Pd5Ag5Au2 [C2/m] was studied in r2SCAN (remark: metallic, and in good metals electrons carry most of the heat), where its ratio of bulk to shear moduli (K/G) equals 3.29, its longitudinal sound velocity equals 4.01 km/s, its shear-wave speed c_s equals 1.87 km/s, its Debye sound velocity v_D equals 2.10 km/s, its Debye temperature equals 247 K and its κ_L,min equals 0.67 W/mK.
Within r2SCAN, YNi6Ga6 [Immm] (remark: metallic, and in good metals electrons carry most of the heat) is found to have a ratio of bulk to shear moduli (K/G) of 2.03, a longitudinal sound velocity of 5.51 km/s, a shear-wave speed c_s of 3.00 km/s, a Debye sound velocity v_D of 3.35 km/s, a Debye temperature of 419 K and a κ_L,min of 1.1 W/mK.
Within r2SCAN+rVV10, AgSn2Sb3 [Cc] (remark: metallic, and in good metals electrons carry most of the heat) is found to have a ratio of bulk to shear moduli (K/G) of 2.64, a longitudinal sound velocity of 3.47 km/s, a shear-wave speed c_s of 1.74 km/s, a Debye sound velocity v_D of 1.96 km/s, a Debye temperature of 180 K and a κ_L,min of 0.37 W/mK.
YSc2Au [Immm] was studied in r2SCAN (remark: metallic, and in good metals electrons carry most of the heat), where its ratio of bulk to shear moduli (K/G) equals 1.67, its longitudinal sound velocity equals 4.31 km/s, its shear-wave speed c_s equals 2.49 km/s, its Debye sound velocity v_D equals 2.76 km/s, its Debye temperature equals 284 K and its κ_L,min equals 0.62 W/mK.
rubidium hexafluoroplumbate(IV) [P-3m1] was studied in r2SCAN, where its ratio of bulk to shear moduli (K/G) equals 1.93, its longitudinal sound velocity equals 3.00 km/s, its shear-wave speed c_s equals 1.66 km/s, its Debye sound velocity v_D equals 1.85 km/s, its Debye temperature equals 212 K and its κ_L,min equals 0.52 W/mK.
Within r2SCAN, NaAg3O2 [Ibam] is found to have a ratio of bulk to shear moduli (K/G) of 4.43, a longitudinal sound velocity of 3.70 km/s, a shear-wave speed c_s of 1.54 km/s, a Debye sound velocity v_D of 1.74 km/s, a Debye temperature of 207 K and a κ_L,min of 0.60 W/mK.
Cu2MgSiSe4 [Pmn21] was studied in r2SCAN, where its ratio of bulk to shear moduli (K/G) equals 2.55, its longitudinal sound velocity equals 4.61 km/s, its shear-wave speed c_s equals 2.34 km/s, its Debye sound velocity v_D equals 2.62 km/s, its Debye temperature equals 278 K and its κ_L,min equals 0.66 W/mK.
Within r2SCAN, YNiIrSi2 [I-4m2] (remark: metallic, and in good metals electrons carry most of the heat) is found to have a ratio of bulk to shear moduli (K/G) of 1.85, a longitudinal sound velocity of 5.75 km/s, a shear-wave speed c_s of 3.23 km/s, a Debye sound velocity v_D of 3.59 km/s, a Debye temperature of 427 K and a κ_L,min of 1.1 W/mK.